{"formula": "In2AsSb", "sg": "P-4m2, tetragonal", "xc": "r2SCAN", "remark": "without LO-TO splitting", "highest zone-center phonon frequency [cm-1]": 204}
{"formula": "FeCoNi2", "sg": "Pmm2", "case": "+2.4% biaxial strain in the (100) plane", "xc": "PBEsol", "calculated band gap [eV]": 0.00}